* Cu4Ni2InSn (Imma): SOGGA11 (remark: doubtful: it includes the strain energy of another functional's geometry) excess enthalpy over a mechanical mixture of P4/nmm Cu2NiSn and P4/nmm Cu2NiIn -1.176 meV per atom